DFT results

1. LuOsSi₃ (space group I4mm, no. 107), using the LaOsSi₃ cell parameters: optB86b-vdW density of states within about 0.2 eV of the Fermi level 0.366 states/eV per atom